La<sub>4</sub>MgTi<sub>3</sub>O<sub>12</sub> (P-1) / HSE / sizes of the largest moments within atomic spheres (Ti): 0.65 μB
Y<sub>5</sub>Ru<sub>2</sub>In (I4/mcm) / r²SCAN / electrons per atom (filled shells, Y 4d): 1.9 / band centre from the Fermi level (filled shells, Y 4d): -1.85 eV / electrons per atom (filled shells, Ru 4d): 7.6 / band centre from the Fermi level (filled shells, Ru 4d): -1.93 eV / electrons per atom (filled shells, In 5s): 1.2 / band centre from the Fermi level (filled shells, In 5s): -5.79 eV